Cu$_5$Ge$_2$Te$_7$ in #5 | r²SCAN+rVV10 | density of states at the Fermi energy: 0.28 per eV per atom
InTaOBr2Cl2 in C2 | r²SCAN+rVV10 | 5s orbital population per In atom (occupied states): 1.9 | indium 5s band centre (filled states only, valence band top at zero): -2.12 eV | 5p orbital population per In atom (occupied states): 0.6 | indium 5p band centre (filled states only, valence band top at zero): -3.09 eV | 5d orbital population per Ta atom (occupied states): 2.7 | tantalum 5d band centre (filled states only, valence band top at zero): -4.21 eV
Zr2VNi in P4/mmm | DFT-r2SCAN | color coordinate L*: 79 | CIELAB a*: 1 | colour coordinate b*: 9 | C* value in CIELAB color space: 9
TiVPt6 in P4/mmm | DFT-r2SCAN | shortest Pt–Pt distance: 2.76 Å | nearest-neighbour Ti–Pt distance: 2.76 Å | nearest-neighbour V–Pt distance: 2.77 Å
BaUCl6 in R-3 | r²SCAN+U | E$_{form}$: -2.4 eV/atom
CuMoTeO$_6$ in #18 | r²SCAN+U+rVV10 | nearest-neighbour Mo–O distance: 1.71 Å | nearest-neighbour Te–O distance: 1.89 Å | nearest-neighbour Cu–O distance: 1.94 Å
CoRuSb$_6$ in #12 | DFT-r2SCAN | electric field gradient V$_{zz}$ at Co: -0.83 ×10²¹ V/m² | electric field gradient asymmetry η at the cobalt nucleus: 0.93 | Co quadrupolar coupling constant C$_Q$ (absolute value): 8.47 MHz | frequency of the uppermost Co NQR line: 1.64 MHz | electric field gradient V$_{zz}$ at Ru: 3.32 ×10²¹ V/m² | electric field gradient asymmetry η at the ruthenium nucleus: 0.17
Bi$_2$NiO$_6$ in #136 | r²SCAN+U | electron density-of-states effective mass: 0.58 m0 | effective density of states at the conduction band edge at room temperature: 1.1e+19 per cm³ | energy of the next same-spin conduction band above the lowest conduction band: 1.79 eV | valence-band hole effective mass: 8.2 m0 | hole DOS mass m$_{dh}$: 14 m0 | valence-band effective DOS at room temperature: 1.3e+21 per cm³
Nb$_2$RhAu in #123 | DFT-r2SCAN | 4d-projected local density of states at the Fermi level per eV per niobium atom: 0.80 | 4d-projected local density of states at the Fermi level per eV per rhodium atom: 0.52 | 5d-projected local density of states at the Fermi level per eV per gold atom: 0.14
TlNbV$_2$O$_8$ in #62 | DFT-r2SCAN | elastic constant C$_{44}$: 8.1 GPa | elastic constant C$_{55}$: 25.4 GPa | elastic constant C$_{66}$: 9.0 GPa
K$_2$MgPuS$_4$ in #10 | DFT-r2SCAN | sulfur 3p band centre (filled states only, valence band top at zero): -1.87 eV
MnTi(PO$_4$)$_2$ in #11 | r²SCAN+U | net spin moment: 0.0 Bohr magnetons per atom